Task: estimate the GGA-PBEsol result for PtZn<sub>4</sub>Ag<sub>4</sub> in Cm.
Answer: formation enthalpy -0.1 eV per atom

Task: estimate the GGA-PBEsol result for LaY3PtCu3 in Pmm2.
Answer: longitudinal sound velocity v<sub>l</sub> (polycrystalline) 3.741 km/s, S-wave velocity of the polycrystalline material 1.720 km/s and elastic-constant Debye temperature T<sub>D</sub> 206.7 K

Q: What does HSE give for the (110) facet of TiV<sub>2</sub>Mo in F-43m (4.3 Å thick film)?
A: The calculated band gap is 0.0 eV.

Q: What does SOGGA give for Mn<sub>2</sub>AgAuCu<sub>2</sub>Al<sub>2</sub> in P-4m2?
A: The highest spin moment of any atom is 3.536 μB, the magnetocrystalline anisotropy energy (MAE, easy axis positive) is 0.007 meV/atom, the magnetocrystalline anisotropy energy density (positive for an easy axis) is 0.084 MJ/m³ and the orbital contribution to the magnetic moment of the most magnetic element is 0.003 μB.